DFT results

| formula | space group | case | functional | softest optical mode frequency at q = 0 (negative if unstable) [1/cm] |
|---|---|---|---|---|
| InAl2Y6Mg3 | No. 71 | - | PET-OMAD-S (machine-learned potential) | 45.46 |
| SnZn3S4 | No. 123 | - | HISS | -138.4 |
| MgPd3Ag2 | P-3m1 | - | DFT-r2SCAN | 85.64 |
| ZrNbAs | I4/mmm | on the lattice of ZrNbSb | DFT-PBEsol | 92.63 |